DFT results

With rev-vdW-DF2, we obtain for an ordered monolayer of the phosphonic acid C11H26NO3P (R-PO(OH)2 → RPO3H* + ½ H2, R = 11-aminoundecyl) on pristine (0001) facet of Co (3.81 molecules per nm², 1 per cell) (remark: not checked against measurements; uncertain by about 0.2 μB) a change in spin moment of the ferromagnetic slab upon adsorption of 0.0 μB per molecule.